Q: What does r²SCAN+rVV10 give for a surface Ru atom (bonded to 9 Ru, and to Ru of the adsorbate; level with the adsorbate-free surface's top heavy atom) beside intact adsorbed RuO4 on adsorbate-free Ru(0001) (coverage 0.99 per nm²) (remark: partly dissociated, with a bond stretched by over 18%; at best metastable, as a reacted form is lower)?
A: The shortest bond length Ru-Ru is 2.56 Å, the longest bond length Ru-Ru is 2.82 Å and the bond length Ru-Ru (to the adsorbate) is 2.41 Å.